compound  system  theory  remark  lattice constant a [Å]  lattice constant b [Å]  lattice constant c [Å]  volume per formula unit [Å³]  largest deviation of a cell angle from 90° [degrees]
rutile TiO2 with 2 N for O and 1 O vacancy in 8 formula units  lowest arrangement found, stress-free, space group Imm2, the ideal rutile cell's axes a ≤ b  DFT (PBEsol)  not checked against measurements  4.615  4.615  2.983  31.75  2.0